## cubic Sc2O3 [Ia-3], Si on O's site
G0W0@r2SCAN + r2SCAN relaxation energies results
remark: an unsure finite-size correction; the host's gap may be too narrow; the carriers probably lie mostly on the host's atoms; not converged with the cell's size; not checked against measurements
transition level above valence band (+4/+3): 3.98 eV

## indium gallium oxide (amorphous, 1 In per 2 Ga), O atom (bonded to 1 In and 2 Ga; 3.11 Å from the defect) at interstitial H (charge +1; as a hydroxyl; nearest metals Ga at 2.5 Å, In at 2.9 Å, In at 2.9 Å, Ga at 3.0 Å and Ga at 3.2 Å)
r²SCAN results
remark: not checked against measurements; a learned potential made the glass; the structure isn't a minimum in HSE06; without the cell's charged background, about 0.2 eV higher per unit of positive charge; with the core hole its sign may differ
initial-state O 1s binding-energy shift (relative to its element's mean in the defect-free film): -0.09 eV
initial-state O 1s binding-energy shift (relative to the same atom without the defect): 0.13 eV

## α-cristobalite SiO₂(101) with a single-silanol surface concentration of 4.9 × 10¹⁴ cm⁻², reaction O-Si(NMe2)3* + NH3 → O-Si(NH2)(NMe2)2* + HNMe2 (co-reactant's ligand exchange; following O-H* + Si(NMe2)4 → O-Si(NMe2)3* + HNMe2; the grafted Si is bonded to one O of the surface), simulation box cross-sectional area: 1.63 nm2
transition-state theory on rev-vdW-DF2//r2SCAN+rVV10 results
remark: r2SCAN+rVV10 missed its lab check on barriers; a higher saddle may lie on the way
log10 of the rate of crossing the barrier in s⁻¹ (from the gas at 1 Torr, per free site, 100 °C): -11.3
log10 of the rate of crossing the barrier in s⁻¹ (from the gas at 1 Torr, per free site, 200 °C): -8.8
log10 of the rate of crossing the barrier in s⁻¹ (from the gas at 1 Torr, per free site, 300 °C): -7.2
log10 of the rate of crossing the barrier in s⁻¹ (from the gas at 1 Torr, per free site, 400 °C): -6.0
log10 of the rate constant of crossing the barrier in s⁻¹ (from the adsorbed state, 100 °C): -9.3
log10 of the rate constant of crossing the barrier in s⁻¹ (from the adsorbed state, 200 °C): -5.2

## single Cl adatom on bare CoSi2(111), ending in a Si-Co-Si trilayer
r2SCAN+rVV10 results
distance to the nearest Si atom (at its lowest site): 2.17 Å
height above the clean surface's outermost atom (at its lowest site): 1.65 Å
Bader charge (at its lowest site): -0.68 e
magnitude of its Hirshfeld spin moment (at its lowest site): 0.00 μB